a-Al2O3/a-InGaZnO4 stack, O atom (bonded to 3 Al at 1.73 to 1.94 Å; 2.5 Å from the defect's centre; 5.1 Å into the amorphous Al2O3 from the interface) at an O vacancy (charge +2; 5.1 Å into the amorphous Al2O3 from the interface) in a stack by PBEsol ΔSCF on HSE06 geometries (remark: atoms' shifts narrowly missed their lab check; one small model of the interface; includes a wider rearrangement of the stack) → O 1s core-level shift with respect to the mean binding energy in the interior of a-Al2O3 without the defect 0.30 eV, initial-state component of the O 1s binding-energy shift, referenced to the average peak position inside the pristine a-Al2O3 0.37 eV, core-hole screening part of the oxygen 1s XPS peak shift from the mean position inside the defect-free amorphous Al2O3 layer -0.07 eV
Sb substituting for Si at the coincidence interface of tetragonal MoSi2(110) with bcc Ta(110), one solute atom per 1.06 nm², matched at 3:7 surface cells, rotated by 24.7°, Ta strained by 1.4% and -3.1% by RPBE (remark: not checked against measurements; an idealized interface, with no sites tried inside the Ta) → lowest segregation energy, referenced to a substitutional site in bulk MoSi2 (negative values favour segregation) -0.39 eV
corundum (alumina), Mg_Al-Y_Al pair, charge +2, spin 3/2, about C1 symmetry, nucleus: O with 4 Al at 1.88 to 2.06 Å, 2.43 Å from the atom with the most spin by DD-PBE0 on HSE06 geometries → ¹⁷O Fermi contact term -9.29 MHz, axial component of the ¹⁷O hyperfine tensor, (A∥ − A_iso)/2 -9.42 MHz, nuclear quadrupole coupling constant of ¹⁷O -1.27 MHz, net unpaired spin inside the atomic Voronoi polyhedron 0.161 electrons
SiH3SiHSiH3* on Si-terminated NiSi2(111) precovered with 15.6 Si*/nm², simulation cell of 1.15 nm² in the surface plane by rev-vdW-DF2 (remark: the surface itself rearranges; the layer rearranges into a lower form than its reference) → nearest-neighbour distance from adsorbate Si to surface Si 2.35 Å, d_max(Si-H) within the adsorbate 1.50 Å, Si–Si bond distance in the adsorbate 2.35 Å